Task: estimate the r2SCAN result for Na2Cu2NpSe4 (No. 12).
Answer: energy above hull 0.0 meV/atom, cohesive energy 3.84 eV/atom, density 5.96 g/cm³ and formation energy with spin-orbit coupling -1.123 eV/atom